First-principles data

r²SCAN+rVV10 predicts that NbIn2Cl6 [P21/c] has a ΔHf of -1.36 eV atom⁻¹.
r2SCAN gives PdNi2Te2 [C2/c] a ΔHf of -0.12 eV atom⁻¹.
r2SCAN gives Ir2Nb3Ti3 [R32] a ΔHf of -0.58 eV atom⁻¹.
r2SCAN gives Ir3Te4S2 [C2/m] a ΔHf of -0.37 eV atom⁻¹.